Computed values

M-phase (P21/c) ZrO2 (100) film with 6 layers of metal ions and vacuum on both sides, with 1 × (O replaced by 2 Cl) on each face per 28 Å² cell / HSE06 on r2SCAN+rVV10 geometries (remark: not checked against measurements; the k-mesh can miss a band edge) / ionisation energy (mean of both faces) 8.47 eV / electron affinity (mean of both faces) 4.29 eV / calculated band gap (counting any surface states) 4.18 eV
polar o-phase (Pca21) HfO2 (001) film with 3 layers of metal ions and vacuum on both sides, polar axis c, bare / HSE06 on r2SCAN+rVV10 geometries (remark: this method missed its lab check; it may have no barrier to the lower form; only metastable; the k-mesh can miss a band edge) / ionisation energy (from the bulk band edge, polarization's positive face) 7.01 eV / ionisation energy (from the bulk band edge, polarization's negative face) 9.82 eV
polar o-phase (Pca21) Hf0.5Zr0.5O2 (101) film with 8 layers of metal ions and vacuum on both sides, polar axis c, Hf and Zr in alternate planes, with 4 H2O taken up on each face and 1 × (H⁺ taken off on the positive face and H⁺ added on the negative face) per 37 Å² cell / r2SCAN+rVV10 (remark: the same calculation in HSE06 missed its lab check; some molecules are loosely bound and turn easily; sensitive to the arrangement of H; the k-mesh can miss a band edge) / ionisation energy (from the bulk band edge, polarization's positive face) 6.29 eV / ionisation energy (from the bulk band edge, polarization's negative face) 4.96 eV
3-cation-layer free-standing (0001) slab of hexagonal wurtzite ZnO (P63mc), 2×2 cell, with 2 × (OH⁻ added on the positive face and H⁺ added on the negative face) per 36 Å² cell / r2SCAN+rVV10 (remark: not checked against measurements; sensitive to the arrangement of H; the k-mesh can miss a band edge) / ionisation energy (polarization's positive face) 4.19 eV / ionisation energy (polarization's negative face) 5.02 eV / electron affinity (polarization's positive face) 2.53 eV / electron affinity (polarization's negative face) 3.36 eV / calculated band gap (counting any surface states) 1.65 eV
isolated slab of 3 cation layers cleaved from bulk brookite TiO2 parallel to (010), indexed on a 9.2 × 5.4 × 5.1 Å cell, bare / one-shot HSE06 on r2SCAN+rVV10 orbitals and geometries (remark: this method missed its lab check; the k-mesh can miss a band edge) / ionisation energy (from the bulk band edge, mean of both faces) 8.01 eV